Simulation summary

| formula | space group | case | functional | remark | result |
|---|---|---|---|---|---|
| unsupported 6-cation-layer (001) slab cleaved from ferroelectric o-HfO2 (Pca21) | - | polar axis along c, 4 H2O adsorbed on each surface and 1 H⁺ transferred from the positive to the negative surface per 26 Å² cell | PBEsol on r2SCAN+rVV10 geometries | not checked against measurements; rough, as the bare film leaves this phase | energy change from the bare film (per cell, taking up H2O, negative if favorable) -8.600 eV |
| a-Al2O3 with a surface OH coverage of 7.2 per nm² | - | reaction O-H* + Hf(MeCp)2Me(OMe) → O-Hf(MeCp)2Me* + MeOH (Hf(MeCp)2Me(OMe) = methoxo(methyl)bis(methylcyclopentadienyl)hafnium), supercell area of 2.22 nm² | rev-vdW-DF2//r2SCAN+rVV10 | not checked against measurements; one patch of a glass that a learned potential made; the slab has a lower form | reaction energy (from the separated reactants to the adsorbed products) -1.25 eV; reaction energy (from the separated reactants to the separated products) -0.72 eV; desorption energy of the gaseous product 0.53 eV |
| am-InGaZnO4 | - | O atom (bonded to 2 Ga and 1 Zn; 3.20 Å from the defect) at interstitial H (charge -1; as a hydroxyl; nearest metals Zn at 2.5 Å, Zn at 2.5 Å, Ga at 2.7 Å, In at 2.9 Å and Ga at 3.0 Å) | DFT (r2SCAN) | such values missed their lab check; a learned potential made the glass; it may ionize in a larger cell; metals trap two of the electrons, and in HSE06 such forms are almost never as stable as charge +1 | quadrupole coupling C_Q of ¹⁷O 5.04 MHz; field-gradient asymmetry η 0.36 |
| Al6 Re1 | Cmcm | randomly distributed substitutional Al on Re sites, defect-to-lattice-site ratio 6.1:100, corresponding to 43% of the rhenium positions | DFT (PBEsol) | the perfect host distorts too | root-mean-square displacement of the atoms from their lattice sites 0.25 Å; largest principal strain against the perfect crystal at equal volume (in any cell, uncertain by up to 2 points) 1.7 % |
| amorphous Ga-Zn-O with Ga:Zn = 1:2 | - | O atom (bonded to 1 Ga and 2 Zn; 3.46 Å from the defect) at interstitial H (charge +1; as a hydroxyl; nearest metals Zn at 2.5 Å, Zn at 2.7 Å, Zn at 2.8 Å, Ga at 2.8 Å and Ga at 3.1 Å) | HSE06 on r2SCAN geometries | such values missed their lab check; a learned potential made the glass; includes a lasting rearrangement of the glass | quadrupole coupling C_Q of ¹⁷O 3.22 MHz |
| adsorbed NH2NH on Ru(10-11) | - | - | r2SCAN+rVV10//rev-vdW-DF2 | the same calculation in rev-vdW-DF2 missed its lab check | formation energy (against NH3(g) and H2(g)) -0.16 eV |
| Sn-doped Pbcn HfO2 (37.5 cat.% Sn) | - | σ = 0, single SQS configuration, Hf20Sn12O64 | r2SCAN+rVV10 | - | effective coordination number of Sn 5.9; mean bond length of Sn 2.067 Å; effective coordination number of Hf 5.8; mean bond length of Hf 2.079 Å; effective coordination number of O 2.9; mean bond length of O 2.075 Å |
| am-Ga2O3 | - | O atom (bonded to 3 Ga; 3.96 Å from the defect) (the lower in coupling of 2 such) at an O vacancy (charge +2; the missing O was bonded to 3 Ga; nearest metals Ga at 1.7 Å, Ga at 2.0 Å, Ga at 2.0 Å, Ga at 3.0 Å and Ga at 3.5 Å) | LAK on r2SCAN geometries | such values missed their lab check; a learned potential made the glass; includes a lasting rearrangement of the glass | quadrupole coupling C_Q of ¹⁷O 3.90 MHz |
| sinoite (disilicon dinitride oxide) | - | ruthenium interstitial defect (Ru(i)) | DD-RSH-CAM | a lower state may be missing; the carriers may be the host's own; a charge may not be stable; this method missed its lab check | lowest stable charge -3 e |
| OH-terminated wz-CoO(0001), 5.7 bridge-bonded OH per nm², a model for cobalt's native oxide | - | reaction O-H* + Ru(tmm)(CO)3 → O-Ru(CO)3(tmm·H)* (Ru(tmm)(CO)3 = tricarbonyl(trimethylenemethane)ruthenium) at a full inhibitor layer of acetic acid (bound by AcOH + OH* → C2H3O2* + H2O; 5.7 per nm²), less one molecule per cell,, 10 Pa gas pressure, 1.40 nm² cell | transition-state theory on rev-vdW-DF2//r2SCAN+rVV10 | not checked against measurements; a higher saddle may lie on the way; an unconfirmed saddle; other bonds change too; this method nearly closes the oxide's gap; with estimated vibrations | log10 of the net rate per site in s⁻¹, ignoring competing reactions (150 °C) -13.5; log10 of the net rate per site in s⁻¹, ignoring competing reactions (250 °C) -11.1; log10 of the net rate per site in s⁻¹, ignoring competing reactions (350 °C) -9.5 |
| bare (110) surface of rutile SnO2 | - | reaction Sn(acac)3* + Hacac(g) → Sn(acac)4* + H* (on O) at a top Sn atom (originally bonded to 5 O), cell area 1.29 nm² | RPBE//r2SCAN+rVV10 | not checked against measurements; a state may be metastable; crowded by its periodic images; sensitive to the slab's thickness | reaction energy of the ligand's uptake -0.22 eV |
| adlayer of atomic N on Mo/N-terminated β-Mo2N(001) | - | A = 1.08 nm² | rev-vdW-DF2 | not checked against measurements; lies above a mixture of thinner and denser layers in rev-vdW-DF2 | mean formation energy per adsorbate (3.7 per nm², against N2(g)) -1.21 eV |
| SiO2 in non-crystalline form | - | reaction Si-O + HCl → Si-Cl + H-O of one molecule with one Si-O bond, at the bond with the lowest-energy activated complex found | rev-vdW-DF2 on r2SCAN+rVV10 geometries | barely checked against measurements; a learned potential made the glass; probably about 0.2 eV too low, to judge by coupled cluster on molecules; a higher saddle may lie on the way | activation barrier (from the molecule's lowest state beside the bond) 0.85 eV |
| H/Si0.5Ge0.5(100)-(2×1) at a coverage of one H on each dimer atom | - | etch step (*Ge)Si(OH)3 + H2O(g) → *GeH + Si(OH)4(g) (H2O breaking the last Si-Ge back bond; once the site has reacted with 2 H2O), four-coordinate Si site, Si-O = 1.63/1.64/1.64 Å and Si-Ge = 2.39 Å in the initial state, 2.39 Å bond dissociates, 1.22 nm² periodic cell | HSE06-D3(BJ)//r2SCAN+rVV10 with a ωB97M-V cluster correction | r2SCAN+rVV10 missed its lab check on barriers; may include the relief of strain in an etched pit; one random arrangement of the alloy | reverse barrier (from the adsorbed products) 2.11 eV |
| gas-phase MoBr(CO)4 fragmenting into Mo(CO)4 and atomic bromine | - | - | PBE0-D3(BJ)//ωB97X-D3(BJ) | not checked against measurements | bond dissociation energy at 0 K 2.54 eV |
| bare Co(0001) | - | surface Co atom (bonded to 9 Co, and to B of the adsorbate; 0.1 Å above the adsorbate-free surface's top heavy atom; one of 2 alike) beside reacted B2H6 (split into B2H5 (on Co) and H (on Co)), coverage 1.19 per nm² | r2SCAN on r2SCAN+rVV10 geometries | other products may be lower | Bader charge of Co (ground state) 0.12 e; Bader charge of Co (with the core hole, counting its charge) -0.01 e; local spin moment of Co (ground state) 1.89 μB; local spin moment of Co (with the core hole) 0.54 μB |
| Si(111), with one H on each top Si atom, after adsorbing 1.7 H per nm² | - | removal of one surface atom as SiH(g), 1.15 nm² cell | r2SCAN+rVV10 | not checked against measurements; a rebuilt layer, which a real surface needn't reach; an upper bound | removal energy (at the easiest site found, with any ligands taken from the surface) 7.04 eV |
| polar o-ZrO2 with 6.25% of the cations replaced by Al, placed by filling adjacent cation planes normal to its b axis in turn, and 1.56% of the O sites vacant for compensation | - | Zr30Al2O63 cell at its equilibrium lattice parameters | DFT (PBEsol) | not checked against measurements | Hill bulk modulus 190 GPa; Hill shear modulus 87 GPa |
| near-interface V_O in a HfO2/SiO2/Si(001) heterostructure | - | 2.1 Å into the amorphous SiO2 from interface 2, the first interface of SiO2 with HfO2, at a site bonded to 2 Si | DFT (r2SCAN) | one site in one model; one charge is only metastable; includes a wider rearrangement of the stack; the same calculation in HSE06 missed its lab check | transition level above valence band of Si (+2/0) -0.49 eV |
| Al3 Y1 | P63/mmc | Al-rich by 0.2 at.% | RPBE + transition-state theory with r2SCAN vibrations | the same calculation in r2SCAN missed its lab check on diffusion in compounds; a lower path may exist | Arrhenius activation energy at 300 °C of the net-transport (not tracer) diffusivity of Y (in the basal plane) 3.30 eV; log10 of the net-transport (not tracer) diffusivity of Y in cm²/s at 100 °C (in the basal plane) -47.1; log10 of the net-transport (not tracer) diffusivity of Y in cm²/s at 300 °C (in the basal plane) -31.5; log10 of the net-transport (not tracer) diffusivity of Y in cm²/s at 400 °C (in the basal plane) -27.2 |
| bare Cu(111) slab | - | reaction Ti(NMe2)4 → C8H23N4Ti* + H* (by C-H scission; Ti(NMe2)4 = tetrakis(dimethylamido)titanium), supercell area of 0.88 nm² | r2SCAN+rVV10 | crowded by its periodic images | Bader charge of the reacting Cu atom at the transition state -0.12 e; Bader charge of the reacting C atom at the transition state 0.55 e; Bader charge of the reacting H atom at the transition state -0.23 e |
| reaction MoH2(cyclo[C(CH2CH2)CHCHCHCH])(EtCp)* → MoH2(EtCp)* + cyclo[C(CH2CH2)CHCHCHCH]* on Mo(110) | - | - | r2SCAN+rVV10//rev-vdW-DF2 | this method puts whole depositions too far uphill | reaction energy (each species adsorbed separately) -0.57 eV |
| F⁻ attack on Si(OH)F2-CH2SiH3 (a cluster representing SiC or SiCO) with Si–C cleavage in water | - | plus 3 explicit H2O, etchant conc. 1 M, proceeding associatively | ωB97M-V/C-PCM//B3LYP-D4 | this method missed its lab check; the change with temperature is unreliable | log10 of the Eyring rate per bond in s⁻¹ (80 °C, 1 mol/L of etchant) -7.9 |
| diffusion of the Al vacancy along the coincidence interface of NiAl(110) with two sheets of graphene | - | 9 surface cells on 20 of graphene, rotated 30°, with graphene strained by 0.8% and -1.2% | rev-vdW-DF2 | the same calculation in r2SCAN missed its lab check; an idealized interface | segregation energy from the same defect in bulk NiAl (negative if bound) 0.16 eV |